At the DFT (PBEsol) level, In2NP (P3m1) shows a volume of 20.1 Å³ per atom.

According to PBEsol+DMFT, C54 titanium digermanide has a largest lasting moment of a d shell in the paramagnet of 0.078 μB, a largest instantaneous moment of a d shell of 1.637 μB and a mass enhancement of the quasiparticles of 1.114.

At the SOGGA level, NaHgBiBr3Cl3 (P1) shows an electron effective mass of 1.54 electron masses.

At the PET-OMat-S (machine-learned potential) level, Zr5Co (P4/mmm) (+1.5% shear strain between [100] and [001]) shows a lowest optical phonon at the zone centre (negative if imaginary) of 50.38 cm⁻¹.

At the rVV10 level, ordered CdNSe0.5S2.5 (P1) shows a density of states within about 0.4 eV of the Fermi level of 0.191 states/eV per atom, a shear modulus (Hill average) of 14.99 GPa, a Young's modulus (Hill average) of 40.05 GPa, a highest zone-centre vibration of the computed cell of 740.5 cm⁻¹, an energy of mixing from CdNSe3 and CdNS3 in the R-3 structure of -1.543 meV/atom and a Poisson's ratio (Hill average) of 0.336.

According to DFT-LDA, CaNi3Al2 (P6/mmm) (at 4 GPa) has a lowest optical phonon at the zone centre (negative if imaginary) of -30.98 cm⁻¹.

At the DFT (PBEsol) level, ErMnNi4 (F-43m) shows a density of states within about 0.2 eV of the Fermi level of 1.502 states/eV per atom, a spin polarisation near the Fermi level of -74.93 % and a largest spin moment on one atom of 3.803 μB.

According to DFT (PBEsol), ZrTaNb2 (Fm-3m) has a formation energy of 0.07 eV per atom.

At the DFT-LDA level, LuNi4In (F-43m) shows a volume of 13.1 Å³ per atom.

According to r2SCAN meta-GGA, ZnReO3 (R-3) (on the lattice of ZnMnO3) has a theoretical smallest direct gap of 0.199 eV.

At the HSE06 hybrid DFT level, ordered In0.75Al0.25P0.75As0.25 (Cm) shows a theoretical smallest direct gap of 1.706 eV.

At the rVV10 level, ordered TiS0.5Se1.5 (Pm) shows a lattice constant a of 6.020 Å, a lattice constant b of 3.542 Å, a lattice constant c of 6.136 Å, a density of 4.629 g/cm³, a mean distance to the nearest neighbour of 2.508 Å and a β of the conventional cell of 90.09 °.

At the MACE-MPA-0 (machine-learned potential) level, YIrCoO6 (P312) (remark: not the ground state; without LO-TO splitting) shows a highest zone-center phonon of 657 cm⁻¹.

According to r2SCAN meta-GGA, Sn2PbC (I-42d) has a volume of 24.9 Å³ per atom.

According to r2SCAN meta-GGA, Fe4RuIrAl6 (I4/mmm) (remark: doubtful) has a formation energy of -0.42 eV per atom.

At the PBEsol+SOC level, Ti3WC2As2 (P3m1) (remark: doubtful: it includes the strain energy of another functional's geometry) shows a formation energy of -0.79 eV per atom.

At the MACE-MPA-0 (machine-learned potential) level, ScZrAuZn (P4mm) shows a formation energy of -0.49 eV per atom.

At the optB88-vdW level, BaZnGaSn2 (I-4m2) shows a density of states within about 0.2 eV of the Fermi level of 0.228 states/eV per atom.

According to HSE06 hybrid DFT, Mg5SSe4 (I4/mmm) (+1.5% biaxial strain in the (001) plane, other dimensions held) has a theoretical band gap of 2.72 eV.

At the r2SCAN meta-GGA level, zirconium monogermanide (ZrGe) (Pnma) shows a density of states within about 0.4 eV of the Fermi level of 0.298 states/eV per atom and a highest zone-centre vibration of the computed cell of 255.1 cm⁻¹.

According to HSE06+D3(BJ), I4BrF3 (Imm2) has a longitudinal speed of sound in a polycrystal of 1.869 km/s, a transverse speed of sound in a polycrystal of 1.016 km/s and an elastic Debye temperature of 108.3 K.

According to HSE12s, ZrCo3B (Pm-3m) has a volume of 10.9 Å³ per atom.

According to WC, ordered Ba0.5Sr0.5SnN2 (I-4) (remark: doubtful: it includes the strain energy of another functional's geometry) has an energy of mixing from BaSnN2 and SrSnN2 in the I-42d structure of 9.995 meV/atom.

According to r2SCAN meta-GGA, ordered Y3Al0.5Ga0.5N (Fm-3m) has a lattice constant a of 9.506 Å, a density of 5.089 g/cm³, a mean distance to the nearest neighbour of 2.573 Å and a mean distance from N to its 6 nearest neighbours of 2.376 Å.

According to r2SCAN meta-GGA, HgCd2STe2 (C2) has a transverse speed of sound in a polycrystal of 1.601 km/s and an elastic Debye temperature of 174.4 K.

At the r2SCAN meta-GGA level, Ru3Rh2Al5 (P2/m) shows a formation energy of -0.93 eV per atom.

At the OFR2 level, C4BiSbO6 (Cm) shows an electron effective mass of 1.40 electron masses.

According to r²SCAN+D3(BJ), Ga3P2As (P3m1) has a theoretical smallest direct gap of 1.760 eV.

At the r²SCAN+rVV10 level, RbIn4I5 (I4/m) (+1.5% biaxial strain in the (001) plane) shows an energy relative to the unstrained cell of 2.545 meV/atom and a mean in-plane stress, positive in tension of 0.612 GPa.

At the HSE06 hybrid DFT level, V6WPt (I4/mmm) shows a bulk modulus of 248 GPa.

According to DFT (PBEsol), Cd3STe2 (P-3m1) has a formation energy of -0.32 eV per atom.

At the DFT-LDA level, ordered In0.25Ga0.75Sb (R3m) shows an elastic constant C44 of 26.42 GPa, a Poisson's ratio (Hill average) of 0.269, a Vickers hardness (empirical estimate) of 4.303 GPa, a longitudinal speed of sound in a polycrystal of 3.963 km/s, a transverse speed of sound in a polycrystal of 2.227 km/s and an elastic Debye temperature of 239.3 K.